[SevenNet-l3i5 (machine-learned potential)] orthorhombic Mg₆As₂BiSb (space group Fmm2, No. 42), neutral vacant Mg site (10-fold site), 30-atom cell, from the pure elements: formation enthalpy = 0.53 eV
[DFT (PBE)] rock-salt zirconium nitride (space group Fm3̄m, No. 225), neutral vacant N site, 32-atom cell, Zr-rich: formation enthalpy = -0.37 eV
[PBE+D3(BJ)] rhombohedral GaInSeTe (space group R3m, No. 160), neutral Te-on-In antisite defect, under +1% of biaxial strain in the (0001) plane (on the ordered crystal's own axes), 28-atom cell, from the pure elements: formation enthalpy = 1.80 eV
[MACE-MPA-0+D3(BJ) (machine-learned potential)] triclinic GaInPAs (space group P1, No. 1), neutral Ga self-interstitial, 24-atom cell, from the pure elements: formation enthalpy = 1.98 eV
[MACE-MPA-0 (machine-learned potential)] monoclinic HfGeZrTiO₈ (space group C2, No. 5), neutral vacant O site (next to 1 Ti), 24-atom cell, from the pure elements: formation enthalpy = 5.14 eV
[MACE-MPA-0 (machine-learned potential)] trigonal Zn₅MgO₆ (space group P3m1, No. 156), neutral vacant Zn site (site 5 of 5), 36-atom cell, from the pure elements: formation enthalpy = 4.56 eV
[r²SCAN+rVV10] HfSnSSe3 (space group P3m1), neutral O interstitial, 24-atom cell, from the pure elements (remark: doubtful: it includes the strain energy of another functional's geometry): formation enthalpy = -1.42 eV
[r²SCAN+D3(BJ)] rhombohedral boron subphosphide (B₆P) (space group R3̄m, No. 166), neutral vacant B site (next to 6 B), 28-atom cell, P-rich (remark: doubtful: it includes the strain energy of another functional's geometry): formation enthalpy = 4.83 eV
[DFT (r2SCAN)] trigonal Ti₂HfN₃ (space group P3̄m1, No. 164), neutral vacant N site (next to 6 Ti), 24-atom cell, from the pure elements: formation enthalpy = 3.28 eV
[PBEsol+D3] orthorhombic gallium arsenide (GaAs) (space group Cmc2₁, No. 36), neutral vacant Ga site, under +1% of biaxial strain in the (10-10) plane, 32-atom cell, As-rich (remark: doubtful: it includes the strain energy of another functional's geometry): formation enthalpy = 2.66 eV
[SevenNet-0 (machine-learned potential)] tetragonal ZrHfGe₂O₈ (space group I4̄, No. 82), neutral vacant O site (site 2 of 2), 24-atom cell, from the pure elements: formation enthalpy = 3.96 eV
[PBEsol+D3(BJ)] nevskite (bismuth monoselenide), neutral vacant Bi site (site 3 of 3), 36-atom cell, Se-rich (remark: doubtful: it includes the strain energy of another functional's geometry): formation enthalpy = 2.18 eV
[DFT (PBEsol)] rhombohedral indium (In) (space group R3̄m, No. 166), neutral In self-interstitial, 27-atom cell, from the pure elements (remark: doubtful: the cell, or its vacuum, may be too small for this result): formation enthalpy = 0.76 eV
[DFT (PBE)] Bi₃SbSe₆, neutral vacant Se site (site 3 of 6) in a sheet, 20-atom cell, from the pure elements (remark: doubtful: it includes the strain energy of another functional's geometry): formation enthalpy = 1.79 eV
[MACE-MPA-0 (machine-learned potential)] trigonal AlTaTiC (space group P3̄m1, No. 164), neutral vacant C site (next to 6 Ti), 32-atom cell, from the pure elements: formation enthalpy = 3.01 eV
[PET-OMat-S (machine-learned potential)] B2 IrAl (space group Pm-3m), neutral Ir vacancy, 32-atom cell, Ir-rich: formation enthalpy = 1.51 eV
[SevenNet-0 (machine-learned potential)] orthorhombic W₃NbSe₈ (space group Pmm2, No. 25), neutral vacant Se site (site 1 of 4), 24-atom cell, from the pure elements (remark: doubtful: it includes the strain energy of another functional's geometry): formation enthalpy = 2.88 eV
[PW91] cubic calcium sulfate (CaSO₄) (space group F4̄3m, No. 216), neutral vacant S site, 24-atom cell, from the pure elements (remark: doubtful: it includes the strain energy of another functional's geometry): formation enthalpy = 14.10 eV
[MACE-MPA-0 (machine-learned potential)] cubic PtBaP (space group P2₁3, No. 198), neutral vacant P site, 24-atom cell, from the pure elements: formation enthalpy = 2.58 eV
[LAK] antiperovskite Sc3AlC (space group Pm-3m), neutral C vacancy, 40-atom cell, from the pure elements (remark: doubtful: it includes the strain energy of another functional's geometry): formation enthalpy = 2.03 eV
[DFT (r2SCAN)] trigonal ZnMg₅O₆ (space group P31m, No. 157), neutral vacant Mg site (site 2 of 2), 36-atom cell, from the pure elements: formation enthalpy = 9.12 eV
[DFT (PBE)] Ga3P2As (space group P3m1), neutral As-on-P antisite (site 1 of 2), 24-atom cell, from the pure elements: formation enthalpy = 0.18 eV
[SevenNet-0 (machine-learned potential)] rhombohedral Ga₂NAs (space group R3m, No. 160), neutral interstitial H atom, 28-atom cell, from the pure elements: formation enthalpy = -0.75 eV
[DFT (r2SCAN)] cubic SnPd₂Li (space group Fm3̄m, No. 225), neutral vacant Pd site, 32-atom cell, from the pure elements: formation enthalpy = 0.85 eV